Simulation summary

r2SCAN meta-GGA gives La<sub>6</sub>TaO<sub>12</sub> in R-3 a mean Bader charge on lanthanum atoms of 2.14 e, a mean Bader charge on tantalum atoms of 3.01 e and a mean Bader charge on oxygen atoms of -1.32 e.
r²SCAN+rVV10 gives BiPt<sub>2</sub>Te<sub>2</sub> in P6<sub>3</sub>/mmc a mean Bader charge on bismuth atoms of 0.76 e, a mean Bader charge on platinum atoms of -0.60 e and a mean Bader charge on tellurium atoms of 0.22 e.